Q: What does TASK on r2SCAN geometries give for InAlP2 (P-4m2) with O on 3.12% of the P sites (6.8×10²⁰ cm⁻³) (ordered alloy, periodic array of neutral dopants, at the undoped r2SCAN lattice, no spin-orbit coupling) (remark: not checked against measurements)?
A: The O share of the CB edge is 0.7 % and the minority-spin CBM minus majority-spin CBM is 0.027 eV.